| Compound | Case | Functional | Remark | Core-level Nb 3d5/2 binding-energy shift (relative to Nb bonded to 5 Cl in gaseous NbCl5) [eV] |
|---|---|---|---|---|
| amorphous HfO2 with 6.7 OH per nm² | Nb atom (bonded to 5 Cl, and to O of the surface) of intact adsorbed NbCl5, coverage 0.84 per nm² | HSE06 ΔSCF on r2SCAN+rVV10 geometries | not checked against measurements; one small patch, and a learned potential made the glass; a bond of the surface opens; less sure, as electrons probably drifted into a level that the hole pulls down; less sure for a transition metal in a compound | -2.58 |